Calculated properties

HfCuTlTe3 (P21/m, #11) by r2SCAN+rVV10 → G 17 GPa, Young's modulus 44 GPa
BiAs (R3m) by r2SCAN+D4 → G 25 GPa, Young's modulus 64 GPa
W3Fe2O8 (Cc, #9) by r2SCAN+U → G 54 GPa, Young's modulus 148 GPa
LaFeF6 (R-3) by r2SCAN+U → G 40 GPa, Young's modulus 104 GPa
BiNiO3 (P-1) by r2SCAN+U → G 66 GPa, Young's modulus 170 GPa
Ni4YB (P6/mmm, #191) by PBEsol → G 86 GPa, Young's modulus 223 GPa
IrLa2Te (R-3m, #166) by r²SCAN → G 30 GPa, Young's modulus 78 GPa
Pd5SnGe2 (I4/mcm) by r²SCAN → G 37 GPa, Young's modulus 102 GPa
Nb4SiC3 MAX phase by r²SCAN → G 136 GPa, Young's modulus 345 GPa
Os2ThP2 (P3221, #154) by r²SCAN → G 72 GPa, Young's modulus 193 GPa
AlZn2Zr3N (Fd-3m, #227) by r²SCAN → G 92 GPa, Young's modulus 226 GPa
pseudobrookite-type magnesium dititanate by r²SCAN → G 35 GPa, Young's modulus 100 GPa; vs lab value: Young's modulus = 250 GPa (298 K)